{"compound": "A-type lanthanum oxide", "system": "Y at the La position adjacent to Y at the La position, spin-1/2 center with charge +1, near-Cs symmetry", "method": "HSE", "net spin on all the La atoms [electrons]": 0.00, "net spin on all the O atoms [electrons]": 1.02, "net spin on all the Y atoms [electrons]": -0.02}